{"formula": "Y2Sc2O", "sg": "P4/mmm", "case": "(100) surface", "xc": "r2SCAN+rVV10", "surface formation energy [J/m^2]": 1.23}
{"formula": "Lu2Zn6Th2O6S7(01-12) slab", "sg": "P3m1", "xc": "DFT (r2SCAN)", "remark": "may be polar", "surface formation energy [J/m^2]": 0.82}
{"formula": "Y2HfS5", "sg": "Pnma", "case": "(001) surface", "xc": "r2SCAN+rVV10", "surface formation energy [J/m^2]": 0.70}
{"formula": "TiTa3S6(001) slab", "sg": "Cmcm", "xc": "r2SCAN+rVV10", "surface formation energy [J/m^2]": 1.02}
{"formula": "K3RhHfSb3F24(203) slab", "sg": "Pmm2", "xc": "DFT (r2SCAN)", "remark": "perhaps lowered by a distortion", "surface formation energy [J/m^2]": 0.19}
{"formula": "SrAgAlGe2(001) slab", "sg": "I-4m2", "xc": "DFT (r2SCAN)", "surface formation energy [J/m^2]": 0.65}
{"formula": "TiBeC(0001) slab", "sg": "P6_3/mmc", "xc": "DFT (r2SCAN)", "surface formation energy [J/m^2]": 2.91}
{"formula": "Hf3Se2(001) slab", "sg": "I4/mmm", "xc": "r2SCAN+rVV10", "surface formation energy [J/m^2]": 0.26}
{"formula": "Nb2GeC MAX phase(20-21) slab", "xc": "r2SCAN+rVV10", "surface formation energy [J/m^2]": 2.37}
{"formula": "MgAs2O6(10-12) slab", "sg": "P-31m", "xc": "r2SCAN+rVV10", "surface formation energy [J/m^2]": 1.13}
{"formula": "K10Na8Ge16O(101) slab", "sg": "P1", "xc": "DFT (r2SCAN)", "remark": "may be polar", "surface formation energy [J/m^2]": 0.33}
{"formula": "MnFeSi2(100) slab", "sg": "P2_1", "xc": "DFT (r2SCAN)", "surface formation energy [J/m^2]": 1.94}